Simulation summary

Q: What does r²SCAN give for inverse Heusler Fe<sub>2</sub>CoGa(110) surface (top layer Fe<sub>2</sub>CoGa, then Fe<sub>2</sub>CoGa)?
A: The surface energy is 1.95 J/m^2.